compound  space group  system  method  remark  result
reaction SiH3CH3* → CH3* + SiH3* on Si-terminated IrSi(011) (axes b < a < c) precovered with 2.5 CH2CHCH2 per nm²  -  supercell area of 1.57 nm²  optB88-vdW//rev-vdW-DF2  not checked against measurements; the layer rearranges into a higher form than its reference, and a lower one may exist  ΔE_rxn (species adsorbed separately) -1.28 eV
interstitial hydrogen in amorphous indium hafnium zinc oxide (In:Hf:Zn = 3:1:2)  -  charge -1, hydroxyl O bonded to In at 2.14, 2.31 and 2.46 Å, next O at 1.96 Å from H  DFT (r2SCAN)  a learned potential made the glass; this method's wavenumbers just missed their lab check  O-H stretching mode frequency (harmonic) 3286 cm⁻¹; O-H bond length 0.989 Å; H Bader charge 0.61 e
otherwise H-terminated GaN(0001)  -  reaction NH3(g) + CH3* → NH2* + CH4(g) (exchange with a surface group; the molecule's H atom bonds to the surface group's C atom, and the rest of the molecule stays on the surface) at a surface Al atom next to Ga, 0.75 ML H coverage, H on an adjacent Ga, 1.05 nm² surface cell  rev-vdW-DF2//r2SCAN+rVV10  not checked against measurements  transition-state energy relative to the adsorbed state 1.18 eV; ΔETS with reactants at infinite separation as reference -0.59 eV; reverse barrier from the adsorbed products 0.71 eV
In-Zn-O in the amorphous phase (In:Zn at. ratio 1:3)  -  In atom (neighbours O at 2.06, 2.08, 2.10, 2.18 and 2.30 Å; nearest metal Zn at 3.04 Å), quenched sample no. 5, free of defects  LAK ΔSCF on r2SCAN geometries  not checked against measurements; a learned potential made the glass  core-electron binding energy shift ΔCEBE of In 3d from the In mean in the defect-free film -0.01 eV
amorphous In-Ga-Zn oxide (In:Ga:Zn = 2:1:2)  -  O atom (neighbours Zn at 1.86 Å (which has 4 O), Zn at 1.92 Å (4 O), In at 1.99 Å (4 O); 2.61 Å from the defect) at interstitial H (charge -1; as H on metal; nearest metals Zn at 1.7 Å, Zn at 1.8 Å, In at 3.0 Å, Ga at 3.0 Å and In at 3.2 Å)  LAK on r2SCAN geometries  such values missed their lab check; a learned potential made the glass; usually not the lowest form at this charge  ¹⁷O NMR quadrupolar coupling parameter C_Q 5.48 MHz; EFG tensor asymmetry 0.47
formation of cyclo[CH2CH2CH2CHCHCH]* and H* from cyclo[CH2CH2CH2CH2CHCH]* on the Ir(100) facet  -  -  rev-vdW-DF2  not checked against measurements  ΔE_rxn (species adsorbed separately) -0.60 eV
amorphous WO3  -  reaction W-O + H2 → W-H + H-O of one molecule with one W-O bond, at one 1.69 Å bond picked as typical, with the attacked W bonded to 5 O, and the leaving O to 1 W  r2SCAN on r2SCAN+rVV10 geometries  not checked against measurements; a learned potential made the glass; its cells are open ones, with large voids; the search is unsure in glasses with a metal  initial-state energy (molecule next to the bond) referenced to the free gas and the bare glass 0.02 eV
In-Zn-O in the amorphous phase (In:Zn at. ratio 1:1)  -  Zn atom (bonded to 4 O; 3.70 Å from the defect) at interstitial H (charge -1; as a hydroxyl; nearest metals Zn at 2.6 Å, Zn at 2.6 Å, In at 2.7 Å, In at 2.7 Å and Zn at 3.0 Å)  DFT (r2SCAN)  such values missed their lab check; a learned potential made the glass; it may ionize in a larger cell; metals trap two of the electrons, and in HSE06 such forms are almost never as stable as charge +1; includes a lasting rearrangement of the glass  ⁶⁷Zn quadrupole coupling C_Q (eQV_zz/h) 27.2 MHz; EFG tensor asymmetry 0.51
Si3H8* → SiH3SiH2* + SiH3* over NiSi(111) terminated by Ni and Si, iPr-amd precoverage 1.3 nm⁻²  -  1.54 nm² cell, iPr-amd: N,N'-diisopropylacetamidinate  r2SCAN+rVV10//rev-vdW-DF2  the same calculation in rev-vdW-DF2 missed its lab check on clean surfaces' barriers; an adsorbed state may be short-lived; only a state on top of the layer, and a chemisorbed one may have been missed; it may split as it lands; the layer rearranges into a higher form than its reference, and a lower one may exist  intrinsic activation energy of the surface step, from the adsorbed reactant 0.19 eV
Hf hopping along the Cu/TiN coincidence interface (Cu(111) ∥ TiN(111), N-terminated)  -  4:3 heterointerface supercell, azimuthal angle 30°, misfit strain of -2.4% and -2.4% accommodated in TiN  DFT-PBEsol  the same calculation in r2SCAN missed its lab check; an idealized interface  segregation energy relative to the most stable site in bulk Cu (negative = favourable) -2.75 eV
one adsorbed Ir atom on a (111)-oriented Al substrate compressed by 3% along both in-plane directions  -  -  transition-state theory on RPBE  not checked against measurements; the prefactor is assumed, and may be tenfold off  kex per path, adatom ↔ surface atom (T = 25 °C) 18000 s⁻¹; kex per path, adatom ↔ surface atom (T = 100 °C) 1.2e+06 s⁻¹; kex per path, adatom ↔ surface atom (T = 250 °C) 1.5e+08 s⁻¹; kex per path, adatom ↔ surface atom (T = 400 °C) 2.3e+09 s⁻¹
the gas-phase protolysis SnCl4 + CH3CH(CH3)OH → Sn(CH3CH(CH3)O)Cl3 + HCl  -  -  transition-state theory with Eckart tunneling on CCSD(T)//ωB97X-D3(BJ)  the same calculation in ωB97M-V missed its lab check on rates; its basis overbinds saddles with such heavy atoms, so the barrier is probably too low  log₁₀[k∞(100 °C)/(cm³ molec⁻¹ s⁻¹)] -20.4; log₁₀[k∞(200 °C)/(cm³ molec⁻¹ s⁻¹)] -19.3; log₁₀[k∞(300 °C)/(cm³ molec⁻¹ s⁻¹)] -18.5; log₁₀[k∞(400 °C)/(cm³ molec⁻¹ s⁻¹)] -18.0
Ge  Fd-3m  F interstitial at the 90° Shockley partial dislocation, Burgers vector 1/6⟨112⟩, line along ⟨110⟩, glide plane (111), core structure: glide set, with the single-period reconstruction, one defect per 16.1 Å of line  HSE06 on r2SCAN geometries  the same calculation in r2SCAN missed its lab check in Si; the clean core has a lower form, which was corrected for; an electronic state is unsure  defect–dislocation binding energy for q = -1, positive for attraction 0.63 eV
wurtzite AlN  P63mc  Ca-Ca pair (Ca_Al–Ca_Al), charge -1, spin 1/2, about Cs symmetry, nucleus: N with 4 Al at 1.88 to 1.91 Å, 2.89 Å from the atom with the most spin, mean of 2 alike  hybrid DFT (HSE06)  -  a_iso(¹⁴N) 1.14 MHz; dipolar hyperfine coupling T of ¹⁴N (A∥ = A_iso + 2T) 1.08 MHz; ¹⁴N nuclear quadrupole coupling constant -0.31 MHz; asymmetry parameter of the electric-field-gradient (EFG) tensor 0.89; spin density integrated over the atom's Voronoi cell 0.016 electrons; spin-up minus spin-down s occupation in the atom's PAW sphere 0.001 electrons
a-In–Ga–Zn–O with cation ratio In:Ga:Zn = 1:3:6  -  O atom (bonded to 1 In, 1 Ga and 2 Zn; 2.70 Å from the defect) at interstitial H (charge -1; as H on metal; nearest metals Zn at 1.7 Å, Ga at 1.9 Å, Ga at 2.8 Å, In at 2.8 Å and Zn at 2.9 Å)  DFT (r2SCAN)  not checked against measurements; a learned potential made the glass; usually not the lowest form at this charge; without the cell's charged background, about 0.2 eV higher per unit of positive charge; with the core hole its sign may differ  initial-state O 1s core-level shift (CLS) from the mean O binding energy in the defect-free film -0.08 eV; O 1s binding energy shift in the initial-state approximation, relative to the same atom without the defect -0.18 eV
Ga-Zn-O in the amorphous phase (Ga:Zn at. ratio 1:1)  -  O atom (bonded to 1 Ga and 3 Zn; 3.13 Å from the defect) at an O vacancy (charge 0; the missing O was bonded to 1 Ga and 3 Zn; nearest metals Zn at 1.5 Å, Zn at 1.6 Å, Zn at 1.9 Å, Ga at 1.9 Å and Zn at 3.7 Å)  LAK on r2SCAN geometries  such values missed their lab check; a learned potential made the glass  ¹⁷O NMR quadrupolar coupling parameter C_Q 1.27 MHz